DFT results

diamond cubic Si in Fd-3m, Te on Si's site next to interstitial H, charge +1, C3v symmetry | r2SCAN | defect bond length d_H-Si from a single-k-point calculation in the 64-site supercell 1.525 Å | total spin magnetic moment 0 μ_B
diamond-cubic Ge in Fd-3m, Si on Ge's site next to interstitial H, at the measured lattice, charge +1, C3v symmetry | RPBE | defect bond length d_H-Si from a single-k-point calculation in the 64-site supercell 1.566 Å